Calculated properties

rev-vdW-DF2 predicts that the band of the O-H stretch of hydrogen-bonded OH bonded to Si (the higher in wavenumber of 2 such; one mode per cell) at the reacting site after the step O-H* + Mo(NtBu)2(NMe2)2 → O-Mo(NtBu)2(NMe2)* + HNMe2 on SiO₂(101) (α-cristobalite, 4.9 single silanols/nm²) (1.6 nm² cell) (remark: such values missed their lab check in r2SCAN+rVV10; the product may have lower forms) has a wave number (harmonic) of 3435 cm⁻¹. r²SCAN+rVV10 gives the band of the antisymmetric As-H stretch of AsH2 bonded to Ge (one mode per cell) at the reacting site after the step AsH3(g) → AsH2* + H* (at the two atoms of one dimer (bare Ge and bare Ge)) on Si(001)-(2×1) surface terminated with hydrogen except at the reaction site (2.4 nm² cell) (remark: the product may have lower forms) a wave number (harmonic) of 2166 cm⁻¹, an anharmonic wavenumber ν̃_anh (Morse approximation) of 2089 cm⁻¹ and a harmonic frequency with H replaced by D of 1543 cm⁻¹.